Tl3AuTi4 in P4/mmm; SevenNet-l3i5 (machine-learned potential) (remark: doubtful: it relaxed to a cell whose proportions differ from the given one's by over 8%); lowest q = 0 optical phonon frequency ν_opt (minus sign if imaginary): 30.02 cm^-1
Ag3Pt6Ru in P3m1; MACE-MPA-0 (machine-learned potential); lowest q = 0 optical phonon frequency ν_opt (minus sign if imaginary): 13.78 cm^-1
PtTiSi in P63mc; PET-OMat-S (machine-learned potential); lowest q = 0 optical phonon frequency ν_opt (minus sign if imaginary): 85.81 cm^-1
Sn2Tl4FeSc2 in I4/mmm; DFT-r2SCAN (remark: doubtful); lowest q = 0 optical phonon frequency ν_opt (minus sign if imaginary): 19.58 cm^-1
Al5Cu2Ta in I4/mmm; DFT-PBEsol; lowest q = 0 optical phonon frequency ν_opt (minus sign if imaginary): 106.7 cm^-1
PtKF3 in Pm-3m; PET-MAD-S 1.6 (machine-learned potential); lowest q = 0 optical phonon frequency ν_opt (minus sign if imaginary): 65.89 cm^-1
ordered NaNbSe0.5S2.5 in Cm; SevenNet-0 (machine-learned potential); lowest q = 0 optical phonon frequency ν_opt (minus sign if imaginary): 36.77 cm^-1
carbon dioxide-III in Cmce, at a pressure of 2 GPa; HSE06+D3; lowest q = 0 optical phonon frequency ν_opt (minus sign if imaginary): 77.44 cm^-1
gamma-TiAl in P4/mmm, +2.25% uniaxial strain along [110], other dimensions held; MACE-MPA-0 (machine-learned potential); lowest q = 0 optical phonon frequency ν_opt (minus sign if imaginary): 214.1 cm^-1
carbonyl sulphide (COS) in R3m, at a pressure of 2 GPa; rVV10; lowest q = 0 optical phonon frequency ν_opt (minus sign if imaginary): 141.2 cm^-1
MnCaBa2O6 in Fm-3m; CHGNet 0.3.0 (machine-learned potential); lowest q = 0 optical phonon frequency ν_opt (minus sign if imaginary): 77.91 cm^-1
V2MoS8 in Cmm2; PET-OMAD-S (machine-learned potential); lowest q = 0 optical phonon frequency ν_opt (minus sign if imaginary): -58.43 cm^-1
AlRh2Pt3 in Cmmm; DFT-r2SCAN; lowest q = 0 optical phonon frequency ν_opt (minus sign if imaginary): 50.80 cm^-1
PtBaTeO6 in P312; MACE-MPA-0 (machine-learned potential); lowest q = 0 optical phonon frequency ν_opt (minus sign if imaginary): 85.93 cm^-1
InCu4Mg3 in I4/mmm; DFT-HSE06; lowest q = 0 optical phonon frequency ν_opt (minus sign if imaginary): 68.66 cm^-1
InCuSTe in R3m; PET-OMat-S (machine-learned potential); lowest q = 0 optical phonon frequency ν_opt (minus sign if imaginary): 33.21 cm^-1
Hf3S in P6322; DFT-PBEsol; lowest q = 0 optical phonon frequency ν_opt (minus sign if imaginary): 48.72 cm^-1
beta-krypton(II) fluoride in P42/mnm, at a pressure of 2 GPa; rVV10; lowest q = 0 optical phonon frequency ν_opt (minus sign if imaginary): 40.69 cm^-1
NaHgF3 in R3c; DFT (LDA) (remark: doubtful: it relaxed to a cell whose proportions differ from the given one's by over 8%); lowest q = 0 optical phonon frequency ν_opt (minus sign if imaginary): 79.07 cm^-1
ordered BaIn1.5Ga0.5O4 in P3; MACE-MPA-0+D3(BJ) (machine-learned potential); lowest q = 0 optical phonon frequency ν_opt (minus sign if imaginary): -136.2 cm^-1
Hf8Pt in I4/mmm; PET-MAD-S 1.6 (machine-learned potential); lowest q = 0 optical phonon frequency ν_opt (minus sign if imaginary): -52.14 cm^-1
IrAuCs2Cl6 in Fm-3m; SevenNet-l3i5 (machine-learned potential); lowest q = 0 optical phonon frequency ν_opt (minus sign if imaginary): 20.36 cm^-1
Al3S4 in Fd-3m; DFT (LDA); lowest q = 0 optical phonon frequency ν_opt (minus sign if imaginary): 125.7 cm^-1
CrGeF4 in C2/c; PET-OMat-S (machine-learned potential) (remark: not the ground state); lowest q = 0 optical phonon frequency ν_opt (minus sign if imaginary): -174.0 cm^-1